We ran DFT (PBEsol) on the 180° domain wall on (010) in polar orthorhombic (Pca21) Hf0.75Zr0.25O2 (with the tetragonal pattern reversed and the polar layers in register, which is locally Pbca, cations ordered with one Zr in each 12-atom cell) (remark: not checked against measurements) and found that its γ_DW is -27.6 mJ/m², its barrier for the whole wall to move one step with oxygen crossing the cation plane is 232.1 mJ/m² and its polarization difference across the wall, with oxygen crossing the cation plane is 134.7 μC/cm2.

When the reaction Ru(EtCp)2(g) + 37 O3(g) → Ru(s) + 14 CO2(g) + 37 O2(g) + 9 H2O(g) is calculated with rev-vdW-DF2 (remark: this method missed its lab check, putting depositions too far uphill), the reaction energy (electronic) is -124.66 eV, the free energy change of the reaction at 200 °C, 1 bar of each gas is -139.33 eV, the free energy change of the reaction at 300 °C, 1 bar of each gas is -142.52 eV and the free energy change of the reaction at 400 °C, 1 bar of each gas is -145.63 eV.

We ran r²SCAN (VASP) on Bi on Ge's site at the coherent twin boundary on (111) in Ge in Fd-3m (charge 0, with its carrier, as in a heavily doped crystal) (remark: not checked against measurements) and found that its E_seg at the site nearest the fault plane, negative for binding is -0.077 eV.

We ran DFT (r2SCAN) on interstitial hydrogen near the interfaces of Si3N4 with the two polar faces of GaN (in the amorphous Si3N4 layer adjoining the N face of GaN, (000-1), 0.9 Å away from interface 2, the +1 charge state binding to 1 N, the -1 state to 1 Si) (remark: one site in one model; the same calculation in HSE06 missed its lab check) and found that its U_eff (q = 0) is -3.42 eV.